Computed values

At the r2SCAN with a full core hole level, an O atom (of a hydroxyl; neighbours Ga at 1.95 Å (which has 5 O), Ga at 1.96 Å (5 O); H at 0.975 Å; 0.98 Å from the defect) at interstitial H (charge +1; as a hydroxyl; nearest metals Ga at 2.3 Å, Ga at 2.4 Å, Ga at 2.5 Å, Ga at 2.7 Å and Ga at 3.1 Å) in a-Ga$_2$O$_3$ (remark: such values missed their lab check; a learned potential made the glass) shows an O K-edge absorption onset shift relative to the same atom without the defect of 1.55 eV and a shift of the intensity-weighted mean energy of the O K-edge absorption vs. the same atom with the defect absent of 1.23 eV. According to r2SCAN with half a core hole, an O atom (neighbours Ga at 1.89 Å (which has 4 O), Zn at 2.00 Å (4 O), Zn at 2.12 Å (4 O), Zn at 2.13 Å (4 O); 2.41 Å from the defect) at an O vacancy (charge 0; the missing O was bonded to 1 In and 3 Zn; nearest metals In at 1.5 Å, Zn at 2.0 Å, Zn at 2.1 Å, Zn at 2.2 Å and Ga at 3.9 Å) in a-InGaZnO$_4$ (remark: such values missed their lab check; a learned potential made the glass) has an O K-edge absorption onset shift relative to the same atom without the defect of -0.19 eV and a shift of the intensity-weighted mean energy of the O K-edge absorption vs. the same atom with the defect absent of -0.26 eV.